Computed values

With HSE06, we obtain for Pb₄Cd₂TeSSe₄ (#5) (biaxial ε∥ = -0.8%, (100) plane) a volume of 28 Å³ per atom.
With HSE06, we obtain for BaIn₆Si₂ (#123) (same cell size and shape as BaIn₆Al₂) a computed electronic band gap of 0.0 eV.
With r²SCAN, we obtain for CdBeSSe (R3m) a volume of 21 Å³ per atom.
With vdW-DF3-opt2, we obtain for ZrCo2Sb2 (P-3m1) (at 6 GPa) a N(E) within ~0.2 eV of EF of 0.749 states/eV per atom.
Calculations on VTi2S2Se4 (P3m1) with r2SCAN+D3(BJ) yield a net magnetic moment μ of 0.1 μB per atom.
With HSE06+D3, we obtain for C₅₂H₄₆O₄ (#2) (remark: doubtful) a hole effective mass mh* harmonically averaged over directions of 2.453 m_0.
With LDA, we obtain for WCo₂Al₃ (#123) a volume of 12 Å³ per atom.
Calculations on FeIr₄ (#12) (biaxial ε∥ = -2%, (001) plane) with HSE06 yield a N(E) within ~0.4 eV of EF of 0.498 states/eV per atom and a maximum site-projected spin moment of 3.498 μB.
Calculations on HfFe4Zr (F-43m) (on the lattice of HfFe4Pd) with LDA yield a N(E) within ~0.2 eV of EF of 1.245 states/eV per atom, a near-EF spin polarization of -25.51 % and a maximum site-projected spin moment of 0.717 μB.
Calculations on LaNi₂TaO₆ (#146) with HSE06 yield a net magnetic moment μ of 0.0 μB per atom.
With WC, we obtain for orthorhombic calcium zirconate (#62) (+1.6% uniaxial strain parallel to [010]) an E(ε) − E(0) of 2.378 meV per atom and a uniaxial stress (tension positive) of 3.765 GPa.
With PBEsol, we obtain for Ga₆AlN₂Sb₅ (#8) a ΔEf of 0.0 eV per atom.
With mBEEF, we obtain for NaAlSnPbO₆ (#146) a volume of 12 Å³ per atom.
Calculations on AuFeClBr₃ (#1) with rev-vdW-DF2 yield a volume of 29 Å³ per atom.
With HSE06+D3(BJ), we obtain for SbSe₂ (#166) a N(E) within ~0.2 eV of EF of 0.488 states/eV per atom.
Calculations on Fe₃Al₂Si (#164) with PBEsol yield a net magnetic moment μ of 0.2 μB per atom.